First-principles data

Ni4PdIrGe4Si2 (space group No. 107)
functional: LDA
DOS near E_F (about ±0.4 eV): 0.480 states/eV per atom
E_mix (ref. PdNi2Ge2Si and IrNi2Ge2Si, both P4mm): -3.698 meV per atom

MgZr2Pd9 (space group P4/mmm), neutral Zr vacancy, 24-atom cell
functional: r2SCAN
DOS near E_F (about ±0.4 eV): 0.743 states/eV per atom

In2GaAlSe6 (space group C2/c), (110) surface, 8.7 Å film
functional: LDA
remark: doubtful: it includes the strain energy of another functional's geometry
surface formation energy: 0.44 J/m²

ordered In0.6Al0.4As (space group No. 119), Si_In center (site 2 of 2), substituted fraction x = 1/9
functional: PBEsol
remark: doubtful: it relaxed to a cell whose proportions differ from the given one's by over 8%
substitution energy: 1.11 eV

Cs2CdS2 (space group Ibam), neutral Cd vacancy, 50-atom cell, from the pure elements
functional: HSE06
remark: doubtful: it includes the strain energy of another functional's geometry
ΔE_f: 4.29 eV

Mn2AgSnSe4 (space group I-42m)
functional: r2SCAN
DOS near E_F (about ±0.4 eV): 0.275 states/eV per atom
spin polarisation near the Fermi level: 2.78 %
largest local spin magnetic moment μ_spin: 4.404 Bohr magnetons

Pt3Ti2S5Se5 (space group No. 156), Vac_S^{×} center (site 3 of 5), 45-atom host supercell
functional: r2SCAN+D3(BJ)
DOS near E_F (about ±0.4 eV): 0.307 states/eV per atom

Mn3V2Ta (space group No. 123)
functional: r2SCAN+rVV10
DOS near E_F (about ±0.4 eV): 0.372 states/eV per atom